Computed values

formula & symmetry & case & theory & remark & formation energy E_f [eV] \\
\hline
Pb5S2Se3 & C2/m & neutral Cu_i, 30-atom host supercell, chemical potentials taken from the elemental phases & PET-OMAD-S (machine-learned potential) & - & 0.81 \\
K2AgCoH6 & P-3m1 & neutral Ag-on-K antisite, 30-atom cell, from the pure elements & r²SCAN+rVV10 & doubtful: it includes the strain energy of another functional's geometry & 2.30 \\